Simulation summary

TiSSe (space group P6_3mc) by rev-vdW-DF2 -> total energy with respect to the P-6m2 configuration with 0% unlike-atom pairs -18.54 meV per atom